{"formula": "tetragonal P4mm KNbO3(001) slab between two Rh-terminated RhAl(001) contacts held at the same potential", "case": "film of 16 cation layers, bottom termination NbO2, top termination KO, CsCl-structure RhAl electrodes matched to the film lattice, ideal abrupt interfaces, single-domain, P directed away from the bottom interface, planes numbered from the bottom interface", "xc": "r²SCAN+rVV10", "remark": "not checked against measurements; the electrode is strained by up to 5.6%", "mean cation Bader charge in cation plane 7 [e]": 2.85, "mean cation Bader charge in cation plane 8 [e]": 0.83, "mean cation Bader charge in cation plane 9 [e]": 2.85, "mean cation Bader charge in cation plane 10 [e]": 0.83, "mean cation Bader charge in cation plane 11 [e]": 2.85, "mean cation Bader charge in cation plane 12 [e]": 0.83}